| crystal | system | functional | result |
|---|---|---|---|
| gaseous CrO(OH)⁺ | triplet, cation of: hydroxooxochromium | ωB97X-D3(BJ) | shortest Cr–O bond length (central atom to ligand) 1.508 Å; maximum centre-to-ligand Cr–O distance 1.707 Å; O-Cr-O bond angle 139 degrees |
| gaseous CrO2(OH)⁺ | singlet, cation of: hydroxodioxochromium | ωB97X-D3(BJ) | shortest Cr–O bond length (central atom to ligand) 1.517 Å; maximum centre-to-ligand Cr–O distance 1.687 Å; θ_min(O–Cr–O) 110 degrees; ∠(O–Cr–O)_max 115 degrees |